Simulation summary

Al1 As1 B2 P2 [I-4m2, no. 119] | PET-OMat-S (machine-learned potential) | bulk modulus 117 GPa
Cs1 Li1 Mg1 S2 [C2/m, no. 12] | MACE-MPA-0 (machine-learned potential) | bulk modulus 23 GPa
N5 Ta2 W3 [P-6m2, no. 187] | PBEsol | bulk modulus 387 GPa
C1 N5 Ti6 [P-31m, no. 162] | PET-MAD-S 1.6 (machine-learned potential) | bulk modulus 256 GPa